r2SCAN gives YLiSSe [R3m, #160] a volume of 22 A^3/atom.

PET-OMAD-S (machine-learned potential) predicts that CdAuCsSe2 [Cmme, #67] (under biaxial strain of +1.5% in the (001) plane) has a strain energy per atom of 0.888 meV atom⁻¹ and a mean biaxial stress (tension positive) of 0.313 GPa.